1. fifth intermediate in the aqueous cleavage of the Si-N bond of Si(NH2)3-N(SiH3)2 (a cluster model of silicon nitride) by H3PO4, 3 further explicit waters, etchant at 1 mol/L, associative path; at this point: adduct: B3LYP-D4/C-PCM Si-N distance (bond to the leaving group) 2.012 Å
2. intermediate for Si-N bond breaking in aqueous HF etching of SiCN (cluster model Si(CH2SiH3)(OH)2-NHSiH3), 3 further explicit waters, etchant at 1 mol/L, associative path; at this point: adduct: B3LYP-D4/C-PCM Si-N distance (bond to the leaving group) 2.068 Å, Si-F distance (new bond) 1.712 Å, angle between the new bond and the bond to the leaving group 174 degrees
3. transition state of the gas-phase silylation Cu(iPr-amd) + Si2H6 → Cu(SiH3) + SiH3N(C(CH3)(NCH(CH3)2))(CH(CH3)2), singlet path; iPr-amd: N,N'-diisopropylacetamidinate: ωB97X-D3(BJ) Si-N distance (forming bond) 2.33 Å, Si-N Mayer bond order (forming bond) 0.32
4. the first transition state in the aqueous cleavage of the Si-N bond of SiF3-NH2 (a cluster model of silicon nitride) by HF with H3O⁺, 3 further explicit waters, etchant at 1 mol/L, its parts already together, associative path; at this point: Si-F forms and 2 H transfers: B3LYP-D4/C-PCM Si-N distance (bond to the leaving group) 1.702 Å, magnitude of the imaginary frequency 89 cm-1, Si-F distance (forming bond) 2.412 Å, angle between the forming bond and the bond to the leaving group 79 degrees
5. second intermediate in the aqueous cleavage of the Si-N bond of Si(NH2)2F-NHSiH3 (a cluster model of silicon nitride) by water, 2 further explicit waters, in pure water, associative path; at this point: adduct: B3LYP-D4/C-PCM Si-N distance (bond to the leaving group) 1.736 Å, Si-O distance (new bond) 1.683 Å, angle between the new bond and the bond to the leaving group 120 degrees
6. third transition state in the aqueous cleavage of the Si-N bond of Si(CH3)(NH2)2-NHSiH3 (a cluster model of SiCN) by water, 3 further explicit waters, in pure water, associative path; at this point: H transfer: B3LYP-D4/C-PCM Si-N distance (bond to the leaving group) 2.082 Å, magnitude of the imaginary frequency 770 cm-1
7. first transition state in the aqueous cleavage of the Si-N bond of Si(NH2)3-N(CH3)SiH3 (a cluster model of SiCN) by acid hydrolysis with H3O⁺, 3 further explicit waters, etchant at 1 mol/L, associative path; at this point: Si-O forms: B3LYP-D4/C-PCM Si-N distance (bond to the leaving group) 1.716 Å, magnitude of the imaginary frequency 89 cm-1, Si-O distance (forming bond) 2.385 Å, angle between the forming bond and the bond to the leaving group 87 degrees
8. the third intermediate in the aqueous cleavage of the Si-N bond of Si(NH2)3-N(SiH3)2 (a cluster model of silicon nitride) by water (helped by H2PO4⁻), 3 further explicit waters, etchant at 1 mol/L, associative path; at this point: adduct: B3LYP-D4/C-PCM Si-N distance (bond to the leaving group) 2.136 Å, Si-O distance (new bond) 1.663 Å, angle between the new bond and the bond to the leaving group 84 degrees